DFT-r2SCAN predicts that the (112) surface of TiGeO4 [I-4m2] has a specific surface energy of 1.1 J/m².

DFT-r2SCAN predicts that Mg3Al4C4Se [R-3m] has a shear modulus G of 82 GPa and a modulus of elasticity of 202 GPa.